Calculations on a C atom (bonded to 2 H and 2 C; 2.0 Å above the adsorbate-free surface's top heavy atom) of intact adsorbed HexSH on hydroxylated monoclinic HfO2(-111), with 2.3 terminal OH and 2.3 bridging OH per nm² (coverage 0.76 per nm²) with PBEsol ΔSCF on r2SCAN+rVV10 geometries (remark: its lab check passed, but had no case like this) yield a C 1s core-electron binding energy (CEBE) from the adsorbate-free substrate's vacuum level on a scale anchored to one measured line of 290.20 eV.